RPBE run on BaZrO3 in Pm-3m, cubic perovskite structure, in tension along [100], other stresses relaxed (remark: not checked against measurements; in r2SCAN an instability sets in before the peak) finished: engineering tensile strain at peak stress = 20 %
DFT (PBEsol) run on InP in F-43m, ordered alloy with B on 1 of 8 In sites, neutral In7BP8 cell of symmetry F-43m, in tension along [111], other stresses relaxed (remark: not checked against measurements; the structure may change to another form before the highest stress; earlier instabilities weren't tested) finished: engineering tensile strain at peak stress = 21.9 %, relative change in ideal tensile strength (ITS) compared with the undoped material = -14.7 %
DFT (PBEsol) run on AsIn in F-43m, [221] tensile deformation with full transverse and shear relaxation (remark: not checked against measurements) finished: engineering tensile strain at peak stress = 18.8 %
DFT (PBEsol) run on NTi2 in P42/mnm, anti-rutile-type structure, in tension along [001], other stresses relaxed (remark: not checked against measurements) finished: engineering tensile strain at peak stress = 30 %
RPBE run on Co in P63/mmc, [0001] tensile deformation with full transverse and shear relaxation (remark: not checked against measurements; in PBEsol an instability sets in before the peak) finished: engineering tensile strain at peak stress = 25 %